DFT (PBEsol) predicts that phosphorus at the oxygen position (P_O) in HfGeO4 [C2/c] (sublattice concentration 1/16) has a net spin moment of the cell of 0.999 μB and a largest spin moment on one atom of 0.272 μB. r2SCAN meta-GGA gives Rb2PdO2 [Cmc21] a volume of 18 Å³/atom. HSE06 hybrid DFT gives Ca2AlCrF10 [P-1] a volume of 14 Å³/atom. PET-OMat-S (machine-learned potential) predicts that TiCrN [P4/nmm] has a shear modulus (Hill average) of 147.0 GPa, a Young's modulus (Hill average) of 365.4 GPa, an elastic constant C11 of 418.0 GPa, an elastic constant C12 of 139.9 GPa, an elastic constant C13 of 134.3 GPa and an elastic constant C33 of 483.5 GPa. r²SCAN+SOC gives a neutral vacancy on the platinum sublattice (V_Pt) in Sc2IrPt [Cmmm] (32-atom host supercell) a density of states within about 0.4 eV of the Fermi level of 0.433 states/eV per atom. HSE06 hybrid DFT gives V3Cr2Ru (110) [P4/mmm] (slab thickness = 8.2 Å) a calculated band gap of 0.0 eV. DFT-LDA gives a neutral hydrogen interstitial (H_i) in TiAl5 [Cmmm] (36-atom host supercell) a density of states within about 0.4 eV of the Fermi level of 0.562 states/eV per atom. PET-OMat-S (machine-learned potential) predicts that a neutral iron-on-titanium antisite (Fe_Ti) in TiFe4In [F-43m] (24-atom supercell, referenced to the pure elements) has a formation energy of 1.8 eV. r2SCAN meta-GGA predicts that RhAuCu2 (110) [P4/mmm] (slab thickness = 7.8 Å) has a surface energy of 1.7 J/m2. rVV10 gives Ti2SnS4Te2 [Cm] a density of 4.406 g/cm³, a mean distance to the nearest neighbour of 2.521 Å, a lattice constant a of 14.70 Å, a lattice constant b of 3.636 Å, a lattice constant c of 8.826 Å and a β of the conventional cell of 107.2 °. DFT (PBEsol) predicts that SrLa4Pt4 (100) [I4/m] (slab thickness = 9.5 Å) has a density of states within about 0.2 eV of the Fermi level of 0.633 states/eV per atom. r²SCAN+SOC predicts that the (11-20) surface of Au2SbTe [R-3m] (6.1 Å film) has a surface energy of 0.5 J/m2. BLYP predicts that Nb5S2 (110) [I4/mmm] (slab thickness = 11.8 Å) has a density of states within about 0.2 eV of the Fermi level of 0.849 states/eV per atom. r2SCAN meta-GGA gives In3Ga2Te3Se2 (100) [I4/mmm] (slab thickness = 4.2 Å) a surface energy of 0.1 J/m2. rev-vdW-DF2 predicts that Ag substituting for Hf in cotunnite HfO2 [Pnma] (1 in 8) (remark: doubtful: it includes the strain energy of another functional's geometry) has a substitution energy of 12.6 eV. r2SCAN meta-GGA gives Pb2Sb2O4ICl [Amm2] a formation energy of -1.3 eV/atom.